PBEsol predicts that BeZrIrAl (space group F-43m) has a volume per atom of 14.7 Å^3/atom.
SevenNet-l3i5 (machine-learned potential) predicts that Y5As (space group R-3m) has a minimum optical phonon frequency ω_min at the Γ point (imaginary modes negative) of 38.08 cm^-1.
r²SCAN gives TiMnO4 (space group P21/c) a shortest Mn–X distance (X in the first shell) of 1.872 angstrom and a longest Mn–neighbour distance in the first coordination sphere of 1.914 angstrom.
CAM-B3LYP predicts that Hf2Pd2GaBi (space group P-4m2) has a calculated energy band gap of 2.46 eV.
PBEsol gives Li3BiO4 (space group I-42m) a volume per atom of 11.9 Å^3/atom.
HSE06 gives Sc3ZnO (space group Cmcm) a calculated energy band gap of 0.00 eV.
GAM predicts that BaSrSnO4 (space group Cmc21) has a calculated energy band gap of 2.54 eV.
LDA gives Na2FeRuS6 (space group R-3) a magnetization M of 0.22 Bohr magnetons per atom.